Calculated properties

Crystal, Space group, System, Method, Remark, Result, experimental value
PtPdSi2, Pmc21, "neutral B interstitial, 32-atom cell, from the pure elements", PET-OMAD-S (machine-learned potential), -, ΔE_f 2.45 eV, -
orthorhombic MoWS3Te, No. 31, "atomically thin sheet, layer count 1", HSE06@PBE, doubtful, ionization potential 6.08 eV, -
monoclinic gallium oxide, -, "(100) face, film 6.1 angstroms in thickness", PBE, -, ionization potential 7.06 eV, -
monoclinic AlInB2Sb4, No. 8, -, PET-OMat-S (machine-learned potential), -, bulk modulus 54 GPa, -
ilmenite magnesium metastannate, -, -, LDA, -, CBM effective mass 0.30 m0, -
orthorhombic NiCoGeSi, No. 25, -, LDA, -, "near-Fermi-level density of states (DOS, window half-width ≈ 0.2 eV) 0.514 states/eV per atom; mean Fermi speed 3.195 10⁵ m/s", -
Ca4PSbO, I4mm, -, LDA, -, average volume per atom 22.4 Å^3/atom, -
tetragonal AgCr2Te4, No. 141, "silver-site bismuth (BiAg), substituted fraction x = 1/4", PBE, -, M_tot per cell 22.74 μB; maximum atom-resolved spin moment 3.477 μB, -
4H-SnS2, P63mc, "sheet, 1 layer", LDA, -, cleavage energy E_cl 0.17 J m-2, -
wurtzite zinc sulfide, -, "(10-10) face, film 9.8 angstroms in thickness", r²SCAN, -, ionization potential 6.21 eV, ZnS (phase not stated): ionisation energy 7.5 eV (photothreshold)
CaPtGa, Pnma, "(010) surface, 6.6 Å film", PBEsol, -, surface energy 1.11 J m-2, -
monoclinic ordered WGe0.5Si1.5, No. 8, "germanium-site gallium (GaGe), with 16.7% gallium", r²SCAN, -, "near-Fermi-level density of states (DOS, window half-width ≈ 0.4 eV) 0.172 states/eV per atom", -